First-principles data

Boltzmann equation in PET-MAD, on a structure that the potential relaxed and DFT didn't gives ZrWRe2N6 (space group Cmcm) (temperature: 300) an average isotopically pure lattice thermal conductivity at room temperature (BTE, machine-learning potential) of 23.27 W/(m K), an off-diagonal fraction κOD/κL at room temperature (phonon Boltzmann transport, MLFF) of 0.75 %, a Γ_4ph/Γ_total of heat-carrying modes (300 K, BTE, ML potential) of 5.7 % and a phonon MFP at 50% of cumulative κL at room temperature from the Boltzmann transport equation with an MLIP of 54.8 nm.